Cr3Al (Pm-3n) by r²SCAN-L -> V/N 11.8 Å3/atom
Rb$_2$LaYO$_4$ (rubidium lanthanum yttrium oxide) (P2/m) by SevenNet-0 (machine-learned potential) -> E$_f$ -2.67 eV per atom